DFT results

Ti7SiN8 in Fm-3m, #225
functional: r2SCAN
states at the Fermi level: 0.48 per eV per atom

rubidium molybdate in C2/m, #12
functional: r2SCAN
electrons per atom (filled shells, Rb 4p): 6.0
band centre from the valence band top (filled shells, Rb 4p): -8.33 eV
electrons per atom (filled shells, Mo 4d): 3.5
band centre from the valence band top (filled shells, Mo 4d): -2.99 eV
electrons per atom (filled shells, O 2p): 4.9
band centre from the valence band top (filled shells, O 2p): -1.31 eV

Ba2PdAg3Sb4 in P-4m2, #115
functional: r2SCAN+rVV10
plasma frequency: 4.14 eV
rms Fermi velocity: 6.32 ×10⁵ m/s
resistivity times mean free path: 19.8 ×10⁻¹⁶ Ω m²
lowest plasma frequency: 2.55 eV
highest plasma frequency: 4.74 eV
resistivity times mean free path along best axis: 15.5 ×10⁻¹⁶ Ω m²

ZrSeS in P2_1/m, #11
functional: r2SCAN with spin–orbit coupling
valence spin splitting: 0.00 meV
valence spin splitting coefficient α: 0.00 eV Å
conduction spin splitting: 0.00 meV
conduction spin splitting coefficient α: 0.00 eV Å